DFT results

We ran DFT-HSE06 on Cs2NaNpBr6 [Fm-3m] and found that its calculated E$_g$ (direct) is 3.74 eV.

When C$_{14}$H$_9$BrN$_2$ [P2$_1$, no. 4] is calculated with DFT-HSE06, the calculated E$_g$ (direct) is 3.30 eV and the calculated band gap with SOC is 3.23 eV.

When La$_2$SrSe$_4$ [Cmcm, no. 63] is calculated with DFT-HSE06, the calculated E$_g$ (direct) is 2.18 eV and the calculated band gap with SOC is 1.92 eV.

When V$_2$O$_3$F$_3$ [P1, no. 1] is calculated with DFT-HSE06, the calculated E$_g$ (direct) is 2.64 eV.

We ran DFT-HSE06 on BaB$_2$H$_6$ [R3m, no. 160] and found that its calculated E$_g$ (direct) is 5.10 eV and its calculated band gap with SOC is 4.77 eV.

We ran DFT-HSE06 on PuPb$_2$CsO$_6$ [R3, no. 146] and found that its calculated E$_g$ (direct) is 2.48 eV.

When SnMgSr$_2$S$_5$ [Cmc2$_1$, no. 36] is calculated with DFT-r2SCAN, the calculated E$_g$ (direct) is 1.00 eV and the calculated band gap with SOC is 0.99 eV.

When RuHgRbBr$_6$ [P312, no. 149] is calculated with DFT-HSE06, the calculated E$_g$ (direct) is 1.73 eV.